compound & symmetry & case & method & remark & result \\
\hline
LaSb3Te6 & P21/m & Zr on La's site, in the growth that favours it most & r2SCAN+rVV10 with HSE06 band edges & - & formation energy E$_f$ of the defect with charge +2 for a Fermi level at the top of the valence band 0.43 eV; formation energy E$_f$ of the defect with charge +1 for a Fermi level at the top of the valence band 0.26 eV; formation energy E$_f$ of the defect with charge 0 for a Fermi level at the top of the valence band 1.09 eV \\
PdB$_{2}$O$_{4}$ & No. 122 & Er at the Pd position, Wyckoff site 4a, (x, y, z) = (0, 0, 0), atomic chemical potentials minimizing the defect formation energy & r2SCAN with HSE06 band edges & further charges may be stable & formation energy E$_f$ of the defect with charge +1 for a Fermi level at the top of the valence band -0.16 eV; formation energy E$_f$ of the defect with charge 0 for a Fermi level at the top of the valence band 2.03 eV \\